Simulation summary

compound; space group; system; method; result
tetragonal ordered Ta2.5Nb0.5Sb; No. 115; +1% equibiaxial strain in (001); DFT (LDA); DOS near E_F (about ±0.2 eV) 0.400 states/eV per atom
Pb3GeSn2; P3m1; at 4 GPa; DFT-r2SCAN; "lattice constant a 4.517 angstrom; lattice constant c 11.31 angstrom; D_calc 7.744 g/cm³; average nearest-neighbor distance ⟨d_NN⟩ 2.737 angstrom; shortest Sn–neighbor distance in the first coordination shell 2.606 angstrom; longest Sn–neighbour distance in the first coordination sphere 2.831 angstrom"